Calculated properties

Task: estimate the HSE06 on r2SCAN geometries result for a Ga atom (neighbours O at 1.81, 1.93, 1.97, 1.98 and 2.00 Å; nearest metal Zn at 3.09 Å; 3.71 Å from the defect) at interstitial H (charge +1; as a hydroxyl; nearest metals Zn at 2.4 Å, Zn at 2.5 Å, In at 2.7 Å, Ga at 2.7 Å and Zn at 2.8 Å) in amorphous InGaZnO4 (cooled at 3 K/ps) (remark: such values missed their lab check; a learned potential made the glass; includes a lasting rearrangement of the glass).
Answer: ⁷¹Ga quadrupolar coupling constant C_Q -3.4 MHz and EFG asymmetry parameter η 0.87

Q: What does LAK on r2SCAN geometries give for a Ga atom (bonded to 5 O at 1.87 to 2.09 Å) in glassy Ga2O3 (defect-free, quenched sample 1) (remark: such values missed their lab check; a learned potential made the glass)?
A: The ⁷¹Ga quadrupolar coupling constant C_Q is -15.5 MHz.

Task: estimate the LAK on r2SCAN geometries result for a Ga atom (bonded to 5 O at 1.88 to 2.06 Å) in amorphous In-Ga-Zn oxide (In:Ga:Zn = 1:3:6) (defect-free, quenched sample 3) (remark: such values missed their lab check; a learned potential made the glass).
Answer: ⁷¹Ga quadrupolar coupling constant C_Q -6.7 MHz